First-principles data

Task: estimate the r²SCAN result for SrMg5 intermetallic (No. 123).
Answer: a 3.593 Å and unit-cell edge length c 12.39 Å

Task: estimate the r²SCAN result for Sr2ZnGa2 intermetallic (No. 12).
Answer: θD^el 242.9 K

Task: estimate the r²SCAN result for a neutral Pt vacancy (5-fold site) in Y2CrPt3Si4 (P-4m2) (30-atom cell).
Answer: average outward breathing displacement of the defect's nearest neighbours -0.225 Å and largest host-atom relaxation distance 0.292 Å

Q: What does HSE06 give for the (11-20) surface of Sc3GeS2 (P-3m1) (5.6 Å film)?
A: The vacuum work function is 3.73 eV.

Task: estimate the PBEsol+DMFT result for Ag2MnSbSe4 (Pmn21).
Answer: maximum PM-phase persistent d-shell moment 4.124 Bohr magnetons and maximum short-time (τ = 0) d-shell moment 4.215 Bohr magnetons

Q: What does BEEF-vdW give for a neutral Cd-on-Sn antisite in Cd3Sn3WO12 (R3) (38-atom cell)?
A: The calculated largest energy gap near the Fermi level is 1.264 eV and the calculated energy of the lowest unoccupied state relative to the highest occupied state is 0.000 eV.

Q: What does HSE06 give for V_Al^0 (3-fold site) in In3Al2N3As2 (No. 8) (30-atom cell, from the pure elements) (remark: doubtful: it includes the strain energy of another functional's geometry)?
A: The E_f is 4.97 eV.

Q: What does r²SCAN give for the (10-11) face of Pt3Al2 intermetallic (No. 194) (8.8 Å film)?
A: The specific surface energy is 1.69 J m⁻².

Q: What does r²SCAN give for Ta_Hf in GeHfO3 (No. 160) (1 in 9) (remark: doubtful: it includes the strain energy of another functional's geometry)?
A: The substitution energy is 3.78 eV.

Q: What does r2SCAN+rVV10 give for a neutral Fe vacancy in Hf2FeIr (P4/mmm) (32-atom cell)?
A: The DOS within ~0.4 eV of EF is 0.544 states/eV per atom, the spin polarization P close to the Fermi level is 18.49 %, the net spin magnetization integrated over the cell is 5.528 Bohr magnetons and the largest single-site spin moment (m_max) is 1.641 Bohr magnetons.

Task: estimate the LDA result for Pt4Zn3Au intermetallic (No. 42) (remark: doubtful: it includes the strain energy of another functional's geometry).
Answer: PtZn–PtAu mixing energy (Pmmn endmembers as reference) 1.914 meV/atom

Q: What does MACE-MPA-0 (machine-learned potential) give for Fe2Co2Ni (R3m)?
A: The average volume per atom is 11.5 Å³/atom.

Q: What does MACE-MPA-0 (machine-learned potential) give for the silver bismuth oxide Ag3BiO4 (No. 218)?
A: The Hill shear modulus is 12.73 GPa, the Hill Young's modulus EH is 36.30 GPa, the frequency of the highest optical mode at Γ in the computed cell is 363.8 cm-1, the VRH Poisson's ratio is 0.426, the speed of sound (longitudinal, polycrystalline) is 3.432 km s⁻¹ and the polycrystalline shear wave velocity is 1.234 km s⁻¹.

Q: What does PBE0 give for V_O^0 (next to 1 Al, 2 Ga and 1 Mg) in MgZnGa2Al2O8 (No. 44) (28-atom cell)?
A: The calculated largest energy gap near the Fermi level is 3.816 eV and the calculated energy of the lowest unoccupied state relative to the highest occupied state is 3.816 eV.

Task: estimate the mBEEF result for the (100) face of WMo2Al8 intermetallic (No. 12) (13.5 Å film).
Answer: DOS within ~0.2 eV of EF 0.409 states/eV per atom

Task: estimate the LDA result for MgLaCd (Cmcm) (remark: doubtful: it includes the strain energy of another functional's geometry).
Answer: formation energy -0.23 eV atom⁻¹